Computed values

formula & functional & remark & hole barrier [eV] \\
\hline
PbS (110) [Fm-3m] contacted by Cu6Sn5 (100) [C2/c] & r2SCAN+rVV10 with HSE06 band edges & this method failed a lab check: a barrier's change between two metals on one substrate & 0.641 \\
V3Hf deposited on a-HfO2 & r2SCAN with HSE06 band edges & a learned potential made the glass; doubtful & 4.34 \\
TaTc deposited on a-ZrO2 & r2SCAN with HSE06 band edges & a learned potential made the glass; doubtful & 3.90 \\
monolayer Bi2Se3 on TiN(100) & r2SCAN+rVV10 with HSE06 band edges & this method failed a lab check: a barrier's change between two contacts, against spectra & 1.96 \\
IrSb deposited on a-Al2O3 & r2SCAN with HSE06 band edges & a learned potential made the glass; doubtful & 3.75 \\
Ru3Tc deposited on a-HfO2 & r2SCAN with HSE06 band edges & a learned potential made the glass; doubtful & 3.53 \\
Ir3Ru deposited on a-Al2O3 & r2SCAN with HSE06 band edges & a learned potential made the glass; doubtful & 3.37 \\
Bi2Se3 monolayer on a Zr (0001) electrode & r2SCAN+rVV10 with HSE06 band edges & the sheet didn't stay whole; this method failed a lab check: a barrier's change between two contacts, against spectra & 1.48 \\